CsCaPdF6 (Imma) by r2SCAN meta-GGA => d_NN(Pd–F) 1.96 angstrom, d_NN(Ca–F) 2.20 angstrom, d_NN(Cs–F) 2.97 angstrom
MnFeRhGe (Pmn21) by r2SCAN meta-GGA => d_NN(Fe–Ge) 2.55 angstrom, d_NN(Mn–Rh) 2.56 angstrom, d_NN(Rh–Ge) 2.56 angstrom
Ca2PdPt4Sn3 (P-4m2) by r2SCAN meta-GGA => d_NN(Pt–Sn) 2.58 angstrom, d_NN(Pd–Pt) 2.78 angstrom, d_NN(Ca–Pt) 3.04 angstrom
Ca3N (P63/mcm) by r²SCAN+rVV10 => d_NN(Ca–N) 2.40 angstrom
PdTi3Te6 (R-3) by r2SCAN meta-GGA => d_NN(Ti–Te) 2.77 angstrom, d_NN(Pd–Te) 2.80 angstrom
cesium lithium tungstate (Cc) by r2SCAN meta-GGA => d_NN(W–O) 1.78 angstrom, d_NN(Li–O) 1.90 angstrom, d_NN(Cs–O) 3.15 angstrom
Ti2VAuN (P4/mmm) by r2SCAN meta-GGA => d_NN(V–N) 2.00 angstrom, d_NN(Ti–N) 2.06 angstrom, d_NN(Ti–Au) 2.87 angstrom
Cs3Na3MnCl8 (R-3m) by r²SCAN+U+rVV10 => d_NN(Mn–Cl) 2.59 angstrom, d_NN(Na–Cl) 2.80 angstrom, d_NN(Cs–Cl) 3.38 angstrom
Li2Cu2F5 (P-1) by r²SCAN+U => d_NN(Cu–F) 1.82 angstrom, d_NN(Li–F) 1.90 angstrom
Ag6CuF8 (C2/m) by r²SCAN+U => d_NN(Cu–F) 1.93 angstrom, d_NN(Ag–F) 2.36 angstrom
Ti3Pd2Al (Cmmm) by r2SCAN meta-GGA => d_NN(Pd–Al) 2.74 angstrom, shortest Ti–Ti distance 2.74 angstrom
Ho4Co3Ga16 (P4/mmm) by r2SCAN meta-GGA => d_NN(Co–Ga) 2.36 angstrom, shortest Ga–Ga distance 2.53 angstrom, d_NN(Ho–Ga) 2.96 angstrom
InSnSe (P-3m1) by r²SCAN+rVV10 => d_NN(In–Se) 2.70 angstrom, shortest Sn–Sn distance 2.73 angstrom
DyMoO4Br (P-1) by r2SCAN meta-GGA => d_NN(Mo–O) 1.74 angstrom, d_NN(Dy–O) 2.27 angstrom, d_NN(Dy–Br) 2.89 angstrom
C15H22O2 (P2_1) by r²SCAN+rVV10 => d_NN(C–H) 1.09 angstrom, d_NN(C–O) 1.21 angstrom, shortest C–C distance 1.35 angstrom
FeGeF4 (C2/c) by r²SCAN+U+rVV10 => d_NN(Fe–F) 1.94 angstrom, d_NN(Ge–F) 1.95 angstrom
Ba6SbPo2I3 (C2/m) by r²SCAN+rVV10 => d_NN(Ba–Sb) 3.39 angstrom, d_NN(Ba–Po) 3.49 angstrom, d_NN(Ba–I) 3.57 angstrom
C4H14CdCl4N2 (P21/c) by r²SCAN+rVV10 => d_NN(N–H) 1.03 angstrom, d_NN(H–C) 1.09 angstrom, d_NN(H–Cl) 2.15 angstrom, d_NN(Cd–Cl) 2.52 angstrom
TiFeAl2 (P4/mmm) by r2SCAN meta-GGA => d_NN(Fe–Al) 2.62 angstrom, shortest Ti–Ti distance 2.75 angstrom
In7Ga2Sn2 (C2/m) by r2SCAN meta-GGA => d_NN(In–Ga) 2.98 angstrom, d_NN(Ga–Sn) 2.99 angstrom, shortest In–In distance 3.10 angstrom
LaW2Ge2C (P4/mmm) by r2SCAN meta-GGA => d_NN(W–C) 2.12 angstrom, shortest Ge–Ge distance 2.50 angstrom, d_NN(La–C) 2.82 angstrom
MoRu (Cmmm) by r2SCAN meta-GGA => shortest Mo–Mo distance 2.50 angstrom, d_NN(Mo–Ru) 2.70 angstrom
LaMg2SnSi (I4mm) by r2SCAN meta-GGA => d_NN(Sn–Si) 2.66 angstrom, d_NN(Mg–Si) 2.73 angstrom, d_NN(La–Si) 3.41 angstrom
C11H13N5O6 (P-1) by r²SCAN+rVV10 => d_NN(H–N) 1.03 angstrom, d_NN(C–H) 1.08 angstrom, d_NN(O–N) 1.24 angstrom, d_NN(C–N) 1.34 angstrom, shortest C–C distance 1.37 angstrom
ordered Hf0.5Zr0.5Fe (P4/mmm) by r2SCAN meta-GGA => d_NN(Hf–Fe) 2.74 angstrom, d_NN(Zr–Fe) 2.74 angstrom
SrHgOSe (P6_3mc) by r2SCAN meta-GGA => d_NN(Hg–O) 2.17 angstrom, d_NN(Sr–O) 2.47 angstrom, d_NN(Hg–Se) 2.69 angstrom
Yb2Zn3Ge3 (C2/m) by r2SCAN meta-GGA => d_NN(Zn–Ge) 2.47 angstrom, d_NN(Yb–Ge) 2.96 angstrom
Ba6Ge5N2 (Pmmn) by r2SCAN meta-GGA => d_NN(Ge–N) 1.89 angstrom, shortest Ge–Ge distance 2.59 angstrom, d_NN(Ba–N) 2.61 angstrom, d_NN(Ba–Ge) 3.22 angstrom
half-Heusler VRuSb by r2SCAN meta-GGA => d_NN(Ru–Sb) 2.60 angstrom, d_NN(V–Ru) 2.60 angstrom
Fe2NiAl3 (Pmmm) by r2SCAN meta-GGA => d_NN(Ni–Al) 2.48 angstrom, d_NN(Fe–Al) 2.56 angstrom
Ba4PdSI2 (P2/m) by r²SCAN+rVV10 => d_NN(Ba–Pd) 3.11 angstrom, d_NN(Ba–S) 3.15 angstrom, d_NN(Ba–I) 3.62 angstrom
Mn3Fe (P4/mmm) by r2SCAN meta-GGA => d_NN(Mn–Fe) 2.62 angstrom, shortest Mn–Mn distance 2.62 angstrom